Simulation summary

1. B1 NaBr, (0 0 1) facet, 12.1-Å-thick slab: PET-OMat-S (machine-learned potential) surface energy 0.1 J/m2; vs expt.: surface energy = 0.178 J/m² ((001) face, extrapolated to 0 K, cleavage or contact angle)
2. ordered CdS0.5Se0.5 (Pmn21), (1 0 0) facet, 6.3-Å-thick slab: MACE-MPA-0 (machine-learned potential) surface energy 0.3 J/m2
3. ordered NbAs0.5P0.5 (Pmm2), (1 0 0) facet, 8.4-Å-thick slab: optB88-vdW (remark: doubtful: it includes the strain energy of another functional's geometry) surface energy 2.4 J/m2
4. wurtzite ZnO, (10-10) facet, 11.4-Å-thick slab: MACE-MPA-0+D3(BJ) (machine-learned potential) surface energy 1.2 J/m2
5. MoP (P-6m2), (11-20) surface, 6.4 Å film: PBEsol surface energy 2.6 J/m2
6. Ta2NbGe4Si2 (C222), (001) surface, 20.0 Å film: PET-OMat-S (machine-learned potential) surface energy 1.4 J/m2
7. alpha-quartz SiO2 (P3121), (0001) facet, 5.5-Å-thick slab: Vashishta (force field) surface energy 0.4 J/m2; vs expt.: SiO2 (quartz, P3121): mean surface energy = 0.78 J/m² (powder)
8. Ag2In3 (P-3m1), (10-10) surface, 8.1 Å film: PET-OMat-S (machine-learned potential) surface energy 0.5 J/m2
9. InSc2BN4 (Cm), (0 1 0) facet, 3.4-Å-thick slab: PBEsol (remark: doubtful: the cells may differ in a second way, such as a distortion that only some of them made, so their differences needn't come from the stated change) surface energy 0.6 J/m2
10. orthorhombic ZnSiN2 (Pna21), (100) surface, 5.2 Å film: r2SCAN surface energy 1.9 J/m2
11. Si3CGe2 (P3m1), (11-20) facet, 5.5-Å-thick slab: PBEsol surface energy 0.8 J/m2
12. IrCo intermetallic (R-3m), (11-20) facet, 8.0-Å-thick slab: WC (remark: not the ground state; doubtful: it includes the strain energy of another functional's geometry) surface energy 2.9 J/m2
13. AuAg6 (R-3), (11-20) surface, 11.4 Å film: PBE (remark: doubtful: it includes the strain energy of another functional's geometry) surface energy 0.9 J/m2
14. RhGe (rhodium germanide) (Pnma), (0 0 1) facet, 9.7-Å-thick slab: PBEsol surface energy 1.8 J/m2
15. CuAl4 (C2/m), (001) surface, 11.9 Å film: PBE+D3 (remark: doubtful: it includes the strain energy of another functional's geometry) surface energy 1.3 J/m2
16. In2PSb (R3m), (11-20) surface, 4.4 Å film: PBEsol surface energy 0.4 J/m2
17. AuLiGa (F-43m), (110) surface, 6.4 Å film: PET-MAD-S 1.6 (machine-learned potential) surface energy 0.6 J/m2
18. B2 NiAl, (1 1 0) facet, 10.2-Å-thick slab: PBE surface energy 1.6 J/m2
19. RuRhAgAl (F-43m), (110) surface, 6.6 Å film: r2SCAN (remark: doubtful: it includes the strain energy of another functional's geometry) surface energy 1.7 J/m2
20. Na5Cl3Br2 (C2/m), (100) surface, 4.5 Å film: BLYP (remark: doubtful: it includes the strain energy of another functional's geometry) surface energy 0.1 J/m2
21. Ti3NbAl2C2 (titanium niobium aluminum carbide) (P3m1), (11-20) facet, 4.6-Å-thick slab: PBE surface energy 2.5 J/m2
22. Sc3CoC4 (scandium cobalt carbide) (Immm), (0 1 0) facet, 6.4-Å-thick slab: PBEsol surface energy 2.6 J/m2
23. ordered Ca0.25Sr0.75 (Pm-3m), (1 1 1) facet, 6.8-Å-thick slab: SevenNet-l3i5 (machine-learned potential) surface energy 0.1 J/m2
24. Si5C (Imm2), (100) surface, 3.5 Å film: PBE (remark: doubtful: it includes the strain energy of another functional's geometry) surface energy 1.0 J/m2
25. SiTe2 (I-42d), (110) surface, 6.7 Å film: PBEsol surface energy 0.5 J/m2
26. Sn4Ge3 (C2/m), (001) surface, 12.3 Å film: PBE surface energy 0.3 J/m2
27. CoCuAl3 intermetallic (P3m1), (11-20) facet, 8.1-Å-thick slab: PBEsol surface energy 1.8 J/m2
28. brookite TiO2, (0 1 0) facet, 13.8-Å-thick slab: rSCAN (remark: doubtful: it includes the strain energy of another functional's geometry) surface energy 1.2 J/m2; vs expt.: TiO2 (brookite, Pbca): mean surface energy = 1 J/m² (calorimetry)
29. ordered In0.5Ga0.5As (P3m1), (11-20) facet, 6.2-Å-thick slab: PET-OMAD-S (machine-learned potential) surface energy 0.5 J/m2
30. ordered Mg0.6Zn0.4O (C2/m), (1 0 0) facet, 8.7-Å-thick slab: rigid-ion Morse (force field) surface energy 2.8 J/m2
31. In (Im-3m), (1 1 0) facet, 13.2-Å-thick slab: PBE (remark: doubtful: it includes the strain energy of another functional's geometry) surface energy 0.3 J/m2; vs expt.: In (phase not stated): mean surface energy = 0.674 J/m² (high temperature, printed temperature unit doubtful)
32. HgCd2SeTe2 (I-4m2), (1 0 0) facet, 9.2-Å-thick slab: MACE-MPA-0 (machine-learned potential) surface energy 0.1 J/m2